Crystal, Symmetry, System, Theory, Remark, Substitutional energy [eV]
2H β-gallium selenide, -, "Si_Ga, under -0.8% of biaxial strain in the (0001) plane, 1 in 16", PBE+D3, doubtful: it includes the strain energy of another functional's geometry, 1.62
InGaAlSb3, P3m1, "Pb substituting for In, under +1% of biaxial strain in the (0001) plane (on the ordered crystal's own axes), 1 in 4", PET-MAD-S 1.6 (machine-learned potential), -, 0.79
HfSnSe4, P-3m1, "Te substituting for Se (next to 3 Hf), 1 in 16", TPSS, doubtful: it includes the strain energy of another functional's geometry, 0.83
AlGaO3, P-1, "Cd_Al, 1 in 6", PBEsol, -, 7.27
Al2InP3, Cm, "Cd_In, 1 in 6", PBE, -, 1.09
rutile vanadium dioxide, -, "Bi_V, 1 in 8", PBEsol, -, 4.79
BiGeSb3Se7, P3m1, "Ti_Sb (site 2 of 3), 1 in 12", MACE-MPA-0 (machine-learned potential), doubtful: it includes the strain energy of another functional's geometry, -1.88
C, Fd-3m, "Si substituting for C, 1 in 54", PET-OMat-S (machine-learned potential), -, 4.28
CGe2Si5, R3m, "Ga_Ge (site 2 of 2), 1 in 8", PBEsol, doubtful: it includes the strain energy of another functional's geometry, 0.27
CCaFKO3, P-6m2, "Ba_K, 1 in 4", PBEsol, doubtful: it includes the strain energy of another functional's geometry, 0.72
AlKTe2, I4/mcm, "Ge_Al, under -2% of biaxial strain in the (001) plane, 1 in 8", AM05, doubtful: it includes the strain energy of another functional's geometry, 1.42
As4Ga3In3P2, P2, "Si_P, 1 in 4", SCAN, doubtful: it includes the strain energy of another functional's geometry, 1.66